{"formula": "first intermediate in the aqueous cleavage of the Si-O bond of Si(OH)2-O in the ring Si(OH)2O(SiH2O)3 (a cluster model of SiO2) by HF with HCl", "case": "3 further explicit waters, etchant at 1 mol/L, its parts already together, associative path; at this point: adduct", "xc": "ωB97M-V/SMD//B3LYP-D4", "Si-O Wiberg bond order (bond to the leaving group)": 0.69, "intrinsic atomic orbital charge on the central Si [e]": 1.92, "intrinsic atomic orbital charge on the leaving O [e]": -1.02, "Si-F Wiberg bond order (new bond)": 0.49}
{"formula": "the reaction SiH2Cl2* → SiH2Cl* + Cl* on Si-terminated PtSi(011) (axes b < a < c) precovered with 17.7 Pt per nm²", "case": "1.58 nm² cell", "xc": "optB88-vdW//rev-vdW-DF2", "remark": "the same calculation in rev-vdW-DF2 missed its lab check on clean surfaces' barriers; the path may rise further; only an estimate, as no saddle converged; further bonds break past the saddle", "energy of the transition state relative to the gas-phase reactant [eV]": -0.62}
{"formula": "amorphous In-Ga-Zn oxide (In:Ga:Zn = 2:1:3)", "case": "Zn atom (bonded to 4 O at 1.93 to 2.16 Å) (the lower in coupling of 2 such), defect-free, quenched sample 6", "xc": "r2SCAN", "remark": "such values missed their lab check; a learned potential made the glass", "quadrupole coupling C_Q of ⁶⁷Zn [MHz]": -19.2, "field-gradient asymmetry η": 0.81}
{"formula": "MoP", "sg": "P-6m2", "case": "Zr migration by the vacancy mechanism, on Mo's site, paired with a vacancy of Mo", "xc": "r2SCAN", "remark": "not checked against measurements; a structure wasn't relaxed in its final electronic state; activation energies built on it missed their lab check", "migration barrier (within the (001) plane) [eV]": 4.03, "upper bound on the migration barrier (in all three dimensions) [eV]": 5.37, "top of the highest hop in which the guest moves (above the lowest guest-vacancy pair) [eV]": 2.95}
{"formula": "β-Ga2O3", "sg": "C2/m", "case": "Ca on Ga's site next to F on O's site, in its lowest form at each charge", "xc": "DD-r2SCAN", "remark": "not checked against measurements", "relaxation volume (charge 0) [Å³]": 12.5, "slope of the formation energy with tensile biaxial strain in the (001) plane (charge 0) [meV/%]": -243, "slope of the formation energy with tensile strain under uniaxial stress along [100] (charge 0) [meV/%]": -54}
{"formula": "adsorbate-free W (110) facet", "case": "C atom (in C6H15NSi; bonded to 3 H and C; one of 3 alike) of reacted SiH3(NiPr2) (split into C6H16NSi (on W) and H (on W)), coverage 0.88 per nm²", "xc": "r2SCAN ΔSCF on r2SCAN+rVV10 geometries", "remark": "not checked against measurements; other products may be lower; the hole is probably overscreened in this small cell; a charge-transfer final state, so the main line may lie higher", "core-level C 1s binding-energy shift (relative to C bonded to 3 H and C in gaseous SiH3(NiPr2), after adding the adsorbate-free surface's work function) [eV]": -0.21}
{"formula": "amorphous InGaZnO_x (In/Ga/Zn molar ratio 1/3/6)", "case": "Ga atom (bonded to 4 O; 3.93 Å from the defect) at an O vacancy holding one H (charge +1; as H on metal; the missing O was bonded to 1 Ga and 3 Zn; nearest metals Zn at 1.6 Å, Ga at 2.3 Å, Zn at 2.5 Å, Ga at 3.0 Å and Zn at 3.2 Å)", "xc": "HSE06 on r2SCAN geometries", "remark": "such values missed their lab check; a learned potential made the glass", "quadrupole coupling C_Q of ⁷¹Ga [MHz]": 18.9}
{"formula": "CO adsorbed on amorphous Si3N4 with 4.3 F and 4.3 NH per nm²", "case": "coverage 0.86 per nm², reacted: its C on 1 N and 1 Si, inserted into a surface bond, and in the surface 1 Si-N bond opened", "xc": "HSE06-D3//r2SCAN+rVV10", "remark": "not checked against measurements; one small patch, and a learned potential made the glass; the surface is metastable, as it has a lower form; other products may be lower", "reactive adsorption energy from the gas (negative if exothermic) [eV]": -0.58}
{"formula": "adsorbate-free Ta (110) facet", "case": "surface Ta atom (bonded to 14 Ta, and to N of the adsorbate; 2.2 Å below the adsorbate-free surface's top heavy atom) beside reacted NF3 (split into N (on Ta) and 3 × F (on Ta)), coverage 0.81 per nm²", "xc": "r2SCAN on r2SCAN+rVV10 geometries", "remark": "other products may be lower", "Bader charge of Ta (ground state) [e]": 0.34, "Bader charge of Ta (with the core hole, counting its charge) [e]": -0.53}
{"formula": "bare anatase TiO2(001)", "case": "etch step PF3(g) → F (on 1 Ti) + PF2 (on 1 O and 1 Ti) (PF3 breaking its P-F bond), 1.28 nm² cell", "xc": "r2SCAN+rVV10", "remark": "other bonds change too; the saddle covers only a later part of the step; the surface is metastable, as it has a lower form", "Bader charge of the reacting Ti atom at the transition state [e]": 2.38, "Bader charge of the reacting O atom at the transition state [e]": -1.48, "Bader charge of the reacting P atom at the transition state [e]": 2.33, "Bader charge of the reacting F atom at the transition state [e]": -0.72}
{"formula": "formation of Ni* and cyclo[CCHCHCHCH]* from Ni(cyclo[CCHCHCHCH])* on the NiAl(100) surface terminated by Al atoms", "xc": "optB88-vdW//rev-vdW-DF2", "remark": "this method puts whole depositions too far uphill", "reaction energy (each species adsorbed separately) [eV]": 0.04}
{"formula": "amorphous HfO2 with 6.7 F per nm²", "case": "surface Hf atom (bonded to 4 O and 2 F, and to Cl of the adsorbate; 3.3 Å below the adsorbate-free surface's top heavy atom) beside reacted SiCl4 (split into Cl3Si (on O) and Cl (on Hf)), coverage 0.84 per nm²", "xc": "HSE06 ΔSCF on r2SCAN+rVV10 geometries", "remark": "its lab check passed, but had no case like this; one small patch, and a learned potential made the glass; the surface is metastable, as it has a lower form; other products may be lower; less sure for a transition metal in a compound", "core-level Hf 4f7/2 binding-energy shift (relative to the substrate's own line) [eV]": 0.61}
{"formula": "monoclinic ZnGaInO4", "sg": "P2/m", "case": "(V_Zn–Sn_Ga) defect complex, with its cations ordered, net spin 1 μB at charge +2 and 0 μB at charge +1", "xc": "HSE06", "remark": "one charge is never the lowest (negative U); such energies were too low in their lab check", "vertical emission energy if radiative (electron capture at charge +2) [eV]": 0.41, "vertical photoionization energy (hole release from charge +2) [eV]": 2.61}
{"formula": "adsorbate-free Mo (110) facet", "case": "surface Mo atom (bonded to H and 10 Mo, and to Si of the adsorbate; level with the adsorbate-free surface's top heavy atom; one of 2 alike) beside intact adsorbed SiH3(NMe2), coverage 0.89 per nm²", "xc": "RPBE ΔSCF on r2SCAN+rVV10 geometries", "remark": "its lab check passed, but had no case like this; at best metastable, as a reacted form is lower", "core-level Mo 3d5/2 binding energy (from the Fermi level, calibrated to one measured line) [eV]": 227.64, "core-level Mo 3d5/2 binding-energy shift (relative to the substrate's own line) [eV]": -0.25}
{"formula": "initially bare Al(110), then modified (added O: 1.1 per nm²)", "case": "recoil ejection of O from the surface, kick along the outward normal to the O atom, which has 3 O-Al bonds to the surface and is outermost, 0.90 nm² cell at 0 K, one trajectory after a recoil of 9.075 eV", "xc": "r2SCAN molecular dynamics", "gain in potential energy (at 5.24 fs) [eV]": 0.91, "gain in potential energy (at 10.98 fs) [eV]": 2.79, "gain in potential energy (at 16.57 fs) [eV]": 4.30, "gain in potential energy (at 24.68 fs) [eV]": 5.39, "gain in potential energy (at 34.31 fs) [eV]": 6.13, "gain in potential energy (at 47.81 fs) [eV]": 7.00}
{"formula": "tetragonal ZnMgSe2", "sg": "P-4m2", "case": "Pd_Zn, an ordered alloy", "xc": "r2SCAN+rVV10", "Bader charge of the Pd atom (defect charge +1) [e]": 0.37, "Bader charge of the Pd atom (defect charge 0) [e]": 0.31, "Bader charge of the Pd atom (defect charge -1) [e]": 0.13, "Bader charge of the Pd atom (defect charge -2) [e]": -0.31}
{"formula": "Er:ZrO2 in the antipolar Pbca phase, 6.25 cation% Er, with compensating V_O on 1.56% of O sites", "case": "clamped to the polar phase's (111) plane at -2% biaxial strain, in its own lowest orientation, one quasi-random Zr30Er2O63 cell", "xc": "r2SCAN+rVV10", "volume per cation site [Å³]": 33.27, "mean in-plane stress (positive if tensile) [GPa]": -7.6}
{"formula": "thermal ALD of Cu on Cu(111) from [Cu(iPr-amd)]2, then H2", "case": "doses: 10 Pa for 2 s then 100 Pa for 10 s, with 5 s purges, iPr-amd: N,N'-diisopropylacetamidinate", "xc": "a mean-field microkinetic model on r2SCAN+rVV10//rev-vdW-DF2 (worse than guessing on published processes)", "remark": "this model missed its lab check; the precursor already loosens a ligand as it lands; the model has no sink for the precursor's carbon, so any that stays limits growth; no sign that the precursor is stable", "highest temperature of the ALD window (scanned from 50 to 400 °C) [°C]": 50}
{"formula": "hydrogen interstitial (H_i) in a-In-Ga-Zn-O with In:Ga:Zn = 4:1:1", "xc": "HSE06", "remark": "a learned potential made the glass; not checked against measurements; the RPA puts such levels lower in energy", "standard deviation over sites of the transition level (+1/-1, counting only the hydride at -1) [eV]": 0.18}
{"formula": "cubic NaCl", "sg": "Fm-3m", "case": "in shear on (001) along [110], other stresses relaxed", "xc": "r2SCAN", "volume change (at 21% shear strain) [%]": -0.3, "volume change (at 24.5% shear strain) [%]": -0.3, "volume change (at 28% shear strain) [%]": -0.3, "volume change (at 31.5% shear strain) [%]": -0.3, "volume change (at 35% shear strain) [%]": -0.2}
{"formula": "α-cristobalite SiO2(101) slab with 4.9 single Si–OH groups per square nanometer of surface", "case": "reaction O-InMe(dmp)* + NH3 → O-In(NH2)(dmp)* + CH4 (co-reactant's ligand exchange; following O-H* + InMe2(dmp) → O-InMe(dmp)* + CH4; the grafted In is bonded to one O of the surface; dmp = 3-dimethylaminopropyl), 1.63 nm² cell", "xc": "rev-vdW-DF2//r2SCAN+rVV10", "remark": "not checked against measurements", "adsorption energy before reaction (negative if bound) [eV]": -0.66, "reaction energy (from the separated reactants to the separated products, at the best site found) [eV]": -0.60}
{"formula": "hydroxylated alpha-phase Al2O3 (0001) with 15.3 × 10¹⁴ bridging OH groups per cm²", "case": "C atom (in a molecule with no bond to the surface; bonded to 3 F and C; one of 2 alike) of intact adsorbed hexafluoroacetylacetone (enol), coverage 0.73 per nm²", "xc": "HSE06 ΔSCF on r2SCAN+rVV10 geometries", "remark": "not checked against measurements; at best metastable, as a reacted form is lower; less sure, as electrons probably drifted into a level that the hole pulls down", "core-level C 1s binding-energy shift (relative to C bonded to 3 F and C in gaseous Hhfac, a mean over 2 such atoms) [eV]": -1.16}
{"formula": "sinoite (Si2N2O)", "case": "(P_Si–C_N) defect complex, charge +1, spin 1/2, about C1 symmetry, nucleus: Si with 1 O at 1.69 Å and 3 N at 1.71 Å, 4.29 Å from the atom with the most spin", "xc": "DD-PBE0 on HSE06 geometries", "remark": "the isotropic part lacks core polarization", "isotropic ²⁹Si hyperfine coupling a [MHz]": -3.96, "axial ²⁹Si hyperfine coupling b (A∥ = a + 2b) [MHz]": -0.75}
{"formula": "dissociation of adsorbed CHOH into adsorbed HCO and H on Mo/Si-terminated tetragonal MoSi2(110)", "xc": "harmonic transition-state theory on r2SCAN+rVV10//rev-vdW-DF2", "remark": "the same calculation in rev-vdW-DF2 missed its lab check on barriers", "log10 of the forward rate constant in s⁻¹ (200 °C)": 9.4, "log10 of the forward rate constant in s⁻¹ (300 °C)": 10.0, "log10 of the forward rate constant in s⁻¹ (400 °C)": 10.4, "log10 of the backward rate constant in s⁻¹ (300 °C, per site at unit coverages)": 0.0}
{"formula": "NbSi2", "sg": "P6222", "case": "Ir migration by the vacancy mechanism, on Nb's site, paired with a vacancy of Nb, rich limits set by the pure elements or spontaneous vacancies, ignoring other compounds", "xc": "PBEsol on r2SCAN geometries", "remark": "the same calculation in r2SCAN missed its lab check; an upper bound; diffusion in real samples may be far faster", "activation energy of diffusion with equilibrium vacancies (Nb-rich) [eV]": 8.49, "activation energy of diffusion with equilibrium vacancies (Si-rich) [eV]": 6.51}
{"formula": "bare RuAl(110) surface", "case": "surface Al atom (bonded to 6 Ru and 2 Al, and to C and Pt of the adsorbate; 0.2 Å above the adsorbate-free surface's top heavy atom) beside intact adsorbed Pt(MeCp)Me3, coverage 1.00 per nm²", "xc": "PBEsol ΔSCF on r2SCAN+rVV10 geometries", "remark": "its lab check passed, but had no case like this; partly dissociated, with a bond stretched by over 18%; its calibration, in a metal, may not carry over; at best metastable, as a reacted form is lower", "core-level Al 2p3/2 binding energy (from the Fermi level, calibrated to one measured line) [eV]": 72.50}
{"formula": "H-covered 4H-SiC(0001) with one adatom bound to each topmost Si", "case": "etch step (*C)3Si• + Cl2(g) → (*C)3SiCl + Cl(g) (the dangling bond taking Cl from Cl2), 0.98 nm² cell", "xc": "HSE06-D3(BJ)//r2SCAN+rVV10 with a ωB97M-V cluster correction", "remark": "not checked against measurements; on the hexagonally stacked one of this polytype's two terraces; without the halogen atom's spin-orbit coupling", "reaction energy (from the separated reactants to the separated products) [eV]": -2.54}
{"formula": "transfer of one hydrogen atom from CH3CH(CH3)OH* to the surface, leaving CH3CH(CH3)O*, on Ir(111) initially covered with 1.9 EtCp groups/nm²", "case": "1.61 nm² cell", "xc": "harmonic transition-state theory on rev-vdW-DF2", "remark": "this method missed its lab check on clean surfaces' barriers; may be too fast, as any rise to the separated fragments isn't counted", "log10 of the forward rate constant in s⁻¹ (200 °C)": 8.4, "log10 of the forward rate constant in s⁻¹ (300 °C)": 9.0, "log10 of the forward rate constant in s⁻¹ (400 °C)": 9.5}
{"formula": "cluster of 2 Mn atoms on Si(111) with each top Si atom bonded to one CH3", "case": "lowest form found, unreacted with the surface", "xc": "HSE06+D3(BJ)//r2SCAN+rVV10", "remark": "the same calculation in r2SCAN+rVV10 missed its lab check; may include a change of the surface itself; an atom lies within the surface; another search's cluster is lower in this method; rests on an intact structure that is metastable against reacting with the surface", "binding energy per atom against free atoms (positive if bound) [eV]": 0.10}
{"formula": "hexagonal NbB2", "sg": "P6/mmm", "case": "Li_i", "xc": "RPBE on r2SCAN geometries", "remark": "not checked against measurements; it pushes an atom of B off its site", "solution energy (against bulk Li) [eV]": 6.12}
{"formula": "adsorbed CH3CO on Rh(111) with preadsorbed O at 11.9 atoms/nm²", "case": "1.01 nm² cell", "xc": "RPBE//rev-vdW-DF2", "remark": "the same calculation in rev-vdW-DF2 missed its lab check on clean surfaces", "formation energy (against CH4(g), H2O(g) and H2(g)) [eV]": 3.20, "change in adsorption energy from the clean surface (positive if weaker) [eV]": 0.86}
{"formula": "Si-N bond-breaking reaction in wet etching of silicon nitride by aqueous F⁻ (cluster model Si(NH2)3-NH2)", "case": "no further explicit waters, etchant at 1 mol/L, associative path", "xc": "ωB97M-V/SMD//B3LYP-D4", "remark": "this method missed its lab check; with so few waters the barrier may be far off; ωB97M-V's Si-N barriers are far below those from measured etch rates", "gas-phase electronic part of the Gibbs energy barrier at 25 °C [kJ/mol]": -51.8, "continuum solvation part of the Gibbs energy barrier at 25 °C [kJ/mol]": 143.6, "zero-point part of the Gibbs energy barrier at 25 °C [kJ/mol]": -7.4, "thermal enthalpy part of the Gibbs energy barrier at 25 °C [kJ/mol]": 2.3, "entropic (-TΔS) part of the Gibbs energy barrier at 25 °C [kJ/mol]": 17.1}